Computed values

Q: What does DFT-r2SCAN give for Sc3Pd12In (P4/mmm)?
A: The mean atomic volume is 16 A^3/atom.

Q: What does DFT-HSE06 give for Ca6InO8 (Fm-3m)?
A: The calculated spin-resolved band gap (one channel) is 5.48 eV.